Computed values

Within r2SCAN meta-GGA, orthorhombic MgRh$_2$Bi$_2$ in #59 is found to have a DOS(E$_F$) of 0.45 per eV per atom.
monoclinic Y$_3$Ru$_2$Zn$_4$ in #12 was studied in r2SCAN meta-GGA, where its DOS(E$_F$) equals 0.45 per eV per atom.